Compound & Case & Theory & Remark & Calculated maximum bandgap in the neighbourhood of the Fermi energy [eV] & Calculated HOMO-LUMO energy gap ΔEHL [eV] \\
\hline
Hf1 Te5 & neutral Hf antisite on the Te site (site 5 of 5) in a sheet, calculated in a cell of 30 atoms & HISS & doubtful: a label or description may not fit the structure that was computed & 1.282 & 1.282 \\